Computed values

A (100)-oriented slab of NiSb₂ (t ≈ 10 Å, outermost Sb atoms replaced with As) was studied in DFT (PBE), where its average nearest-neighbor distance equals 2.432 Å, its vertical distance between the top and bottom atoms equals 9.361 Å and its nearest-neighbour separation between a substitutional atom and the host film equals 2.258 Å.
The (100) surface of InGaN2 [Pmn21] (10.2 Å film) was studied in DFT (PBE), where its average nearest-neighbor distance equals 1.979 Å, its vertical distance between the film's topmost and bottommost nuclei equals 8.848 Å and its closest atom–atom distance equals 1.855 Å.
Within DFT (PBE), an InBP₂(11-20) slab [R3m] (thickness t = 3.7 Å) is found to have an average nearest-neighbor distance of 2.051 Å, a vertical distance between the film's topmost and bottommost nuclei of 2.701 Å and a closest atom–atom distance of 1.874 Å.
Within DFT (PBE), a MoPt₂(001) slab [Immm] (thickness t = 4.2 Å) is found to have an average nearest-neighbor distance of 2.773 Å, a vertical distance between the film's topmost and bottommost nuclei of 2.770 Å and a closest atom–atom distance of 2.770 Å.